Computed values

bare monoclinic HfO2(-111), C atom (in C9H24HfN3; bonded to 3 H and N; C-N 1.46 Å) of the adsorbed product of the step Hf(NEtMe)4 → Hf(NEtMe)3* + NEtMe*, coverage 0.76 per nm² by PBEsol ΔSCF on r²SCAN+rVV10 geometries (remark: not checked against measurements; the product may have lower forms) -> core-level C 1s binding-energy shift (relative to C bonded to 3 H and N in gaseous Hf(NEtMe)4, a mean over 4 such atoms) -0.32 eV
amorphous SiO2 bearing 4.1 silicon-bound CH3 groups per square nanometer, C atom (in a molecule with no bond to the surface; bonded to H and 2 C; one of 5 alike) of intact adsorbed SiPh(OMe)3, 0.69 nm⁻² coverage by r²SCAN ΔSCF on r²SCAN+rVV10 geometries (remark: not checked against measurements; one small patch, and a learned potential made the glass) -> core-level C 1s binding-energy shift (relative to C bonded to H and 2 C in gaseous SiPh(OMe)3, a mean over 5 such atoms) -1.03 eV, initial-state part of the C 1s shift (relative to C bonded to H and 2 C in gaseous SiPh(OMe)3, a mean over 5 such atoms) -0.19 eV, final-state (screening) part of the C 1s shift (relative to C bonded to H and 2 C in gaseous SiPh(OMe)3, a mean over 5 such atoms) -0.84 eV